DFT results

Crystal; System; Functional; Remark; O 1s XPS binding energy shift (initial-state approximation) referenced to the mean of all O sites in the defect-free film [eV]; Initial-state ΔBE(O 1s) vs. the same atom without the defect [eV]
a-InGaO (In:Ga = 2:1); "O atom (bonded to 1 In and 2 Ga; 3.15 Å from the defect) at an O vacancy holding one H (charge -1; as H on metal; the missing O was bonded to 2 In and 2 Ga; nearest metals In at 1.9 Å, Ga at 1.9 Å, Ga at 2.1 Å, In at 2.6 Å and Ga at 3.5 Å)"; r2SCAN meta-GGA; "not checked against measurements; a learned potential made the glass; metals trap two of the electrons, and in HSE06 such forms are almost never as stable as charge +1; without the cell's charged background, about 0.2 eV higher per unit of positive charge; with the core hole its sign may differ"; 0.02; -0.31
amorphous indium gallium zinc oxide with an atomic ratio of In:Ga:Zn = 3:1:1; "O atom (bonded to 2 In and 1 Zn; 3.66 Å from the defect) at an O vacancy with one H 3.9 Å away (charge +1; as H on metal; the missing O was bonded to 1 In and 3 Zn; the metals nearest to the vacant site are Zn at 2.0 Å, Zn at 2.1 Å, Zn at 2.4 Å, In at 2.5 Å and In at 3.0 Å)"; r2SCAN meta-GGA; "not checked against measurements; a learned potential made the glass; without the cell's charged background, about 0.2 eV higher per unit of positive charge; with the core hole its sign may differ"; -0.29; 0.01
amorphous indium gallium zinc oxide with an atomic ratio of In:Ga:Zn = 1:2:1; "O atom (bonded to 1 In, 1 Ga and 2 Zn; 3.25 Å from the defect) at an O vacancy holding one H (charge -1; as H on metal; the missing O was bonded to 1 In, 1 Ga and 1 Zn; nearest metals Zn at 1.7 Å, Ga at 1.9 Å, In at 2.6 Å, Ga at 3.0 Å and Ga at 3.4 Å)"; r2SCAN meta-GGA; "not checked against measurements; a learned potential made the glass; it may ionize in a larger cell; metals trap two of the electrons, and in HSE06 such forms are almost never as stable as charge +1; without the cell's charged background, about 0.2 eV higher per unit of positive charge; with the core hole its sign may differ"; 0.09; -0.04
a-Ga2O3; "O atom (bonded to 3 Ga; 2.83 Å from the defect) at interstitial H (charge -1; as a hydroxyl; nearest metals Ga at 2.4 Å, Ga at 2.6 Å, Ga at 2.6 Å, Ga at 2.7 Å and Ga at 2.8 Å)"; r2SCAN meta-GGA; "not checked against measurements; a learned potential made the glass; metals trap two of the electrons; includes a lasting rearrangement of the glass; without the cell's charged background, about 0.2 eV higher per unit of positive charge; with the core hole its sign may differ"; -0.03; 0.18